## NaBa2Cu3S5 (C2/m), on the r2SCAN structure
TASK results
computed least direct gap: 1.32 eV